Fe4IrAl5 in P4/mmm, -0.8% biaxial strain in the (001) plane
functional: DFT (PBEsol)
density of states within about 0.2 eV of the Fermi level: 0.896 states/eV per atom
spin polarisation near the Fermi level: -67.84 %
largest spin moment on one atom: 0.755 μB
energy relative to the unstrained cell: 1.509 meV/atom
mean in-plane stress, positive in tension: -2.644 GPa

Ag$_2$Al in Pmmn
functional: MS2
density of states within about 0.2 eV of the Fermi level: 0.310 states/eV per atom

InGa$_2$ in I4/mmm, +3% uniaxial deformation along [100], cell otherwise fixed
functional: HSE06 hybrid DFT
remark: doubtful: the k-mesh, or the interpolation on it, may be too coarse
density of states within about 0.2 eV of the Fermi level: 0.322 states/eV per atom
mean Fermi velocity: 12.88 10⁵ m/s

SnTi$_2$S$_2$Se$_4$ in P3m1
functional: r2SCAN+rVV10
density of states within about 0.2 eV of the Fermi level: 0.105 states/eV per atom

Ni$_3$In$_2$Bi in P6/mmm, +2.25% equibiaxial strain in (0001), other strain components zero
functional: OFR2
density of states within about 0.2 eV of the Fermi level: 0.757 states/eV per atom
energy relative to the unstrained cell: 14.11 meV/atom
mean in-plane stress, positive in tension: 5.470 GPa

FePt3Zn2 in P4/mmm
functional: HSE06 hybrid DFT
density of states within about 0.2 eV of the Fermi level: 0.326 states/eV per atom
spin polarisation near the Fermi level: -28.40 %
largest spin moment on one atom: 3.710 μB

Mg$_4$ZrAg$_5$ in P4/mmm
functional: DFT-LDA
density of states within about 0.2 eV of the Fermi level: 0.457 states/eV per atom

ordered LaCuAl0.5In0.5Ga2 in Pmm2, +1.5% biaxial strain parallel to (100)
functional: DFT-LDA
density of states within about 0.2 eV of the Fermi level: 0.308 states/eV per atom

Mg$_4$Li$_3$Ge in R$\bar{3}$m, at the lattice parameters of Mg$_4$Ag$_3$Ge
functional: r2SCAN meta-GGA
density of states within about 0.2 eV of the Fermi level: 0.301 states/eV per atom

FeB2 in P6/mmm, on the lattice of AlB2
functional: r2SCAN meta-GGA
density of states within about 0.2 eV of the Fermi level: 0.348 states/eV per atom
mean Fermi velocity: 4.458 10⁵ m/s
spin polarisation near the Fermi level: -55.70 %
largest spin moment on one atom: 3.124 μB

SrLi$_2$Ag in Cmcm
functional: DFT (PBEsol)
remark: doubtful
density of states within about 0.2 eV of the Fermi level: 0.476 states/eV per atom

Ba3ScPt4 in P4/mmm
functional: LDA (VWN)
density of states within about 0.2 eV of the Fermi level: 0.297 states/eV per atom